Simulation summary

Q: What does r2SCAN+U give for Cr2PdF8 [P-1, #2]?
A: The largest atomic moment is 2.39 μB, the magnetisation is 0.00 T and the lead of parallel spins over the best other order is -7 meV per magnetic atom.